Calculated properties

| formula | system | method | remark | result |
|---|---|---|---|---|
| gas-phase reaction Hf(N(CH3)2)3Cp + cyclo[NHSiH2NHSiH2] → Hf(cyclo[NSiH2NHSiH2])(N(CH3)2)2Cp + HN(CH3)2 | second reactant: a molecular model of a silazane ring of two Si; surface modeled: silicon nitride | r²SCAN-D4//ωB97X-D3(BJ) | not checked against measurements; a structure keeps a stray imaginary mode | ΔHr(T = 298 K) -38.5 kJ/mol |
| homogeneous gas-phase protolytic reaction between AlCl3 and CH3OH producing Al(CH3O)Cl2 and HCl | - | PW6B95-D3(BJ)//ωB97X-D3(BJ) | - | ΔHr(T = 298 K) 15.5 kJ/mol |
| the gas-phase reaction Si(CH3)3(OC(CH3)(CHC(CH3)(O))) → Hacac + Si(CH2)(CH3)2 | Hacac: acetylacetone (enol) | rev-vdW-DF2//PBE0-D3(BJ) | not checked against measurements | ΔHr(T = 298 K) 242.7 kJ/mol |
| gas-phase reaction Ge(iBu)4 → GeH(iBu)3 + Me2C=CH2 | - | ωB97M-V//PBE0-D3(BJ) | not checked against measurements | 298 K reaction enthalpy 101.9 kJ/mol; ΔG (298 K, 1 bar) 41 kJ/mol; ΔG (500 K, 1 bar) -2 kJ/mol; ΔG (700 K, 1 bar) -46 kJ/mol |
| homogeneous gas-phase protolytic reaction between SnCl4 and HI producing SnCl3I and HCl | - | PBE0-D3(BJ)//ωB97X-D3(BJ) | - | ΔHr(T = 298 K) -26.1 kJ/mol |
| gas-phase reaction Al(dmap)Cl2 → AlHCl2 + CH3N(CH3)CH2C(CH3)O | dmap: 1-dimethylamino-2-propoxide | rev-vdW-DF2//PBE0-D3(BJ) | not checked against measurements | ΔHr(T = 298 K) 291.0 kJ/mol |
| gas-phase protolysis CoCp(CO)2 + HCl → CoCl(CO)2 + CpH | - | CCSD(T)//ωB97X-D3(BJ) | the same calculation in ωB97M-V missed its lab check on transition metals' reaction enthalpies | ΔHr(T = 298 K) 118.5 kJ/mol |
| the gas-phase reaction ZrI4 → ZrI3 + I | - | rev-vdW-DF2//PBE0-D3(BJ) | not checked against measurements | ΔHr(T = 298 K) 338.4 kJ/mol |